| compound | symmetry | system | theory | remark | result |
|---|---|---|---|---|---|
| BaAuSn3 | I4mm, tetragonal | In atom occupying an Au lattice site (In(Au)), 1 in 5 | r²SCAN | - | density of states within about 0.4 eV of the Fermi level 0.320 states/eV per atom |
| (110)-oriented FeRhPd surface | P4/nmm, tetragonal | 3.8 Å film | BLYP | doubtful: it includes the strain energy of another functional's geometry | surface energy 1.43 J/m2 |
| ordered CdS0.2Te0.6Se0.2 | Cm, monoclinic | - | r²SCAN | - | density of states within about 0.4 eV of the Fermi level 0.214 states/eV per atom |
| Hf2SnS6 | P-31m | sheet, 1 layer | r2SCAN+D3(BJ) | - | cleavage energy 0.30 J/m2 |
| fluorite-type NiSi2 | - | neutral Ni vacancy (V(Ni)), 24-atom cell, Si-rich | GGA-PBEsol | - | formation energy 1.07 eV |
| TaP | I41md, tetragonal | Bi atom occupying a P lattice site (Bi(P)), 1 in 18 | GGA-PBEsol | - | substitution energy 4.42 eV |
| (001)-oriented BaPt4B4 surface | I4/m, tetragonal | 5.3 Å film | r2SCAN+SOC | - | work function 4.08 eV |
| TaMoIr2 | P4/mmm, tetragonal | Pt atom occupying an Ir lattice site (Pt(Ir)), 1 in 16 | HSE06 | - | density of states within about 0.4 eV of the Fermi level 0.531 states/eV per atom |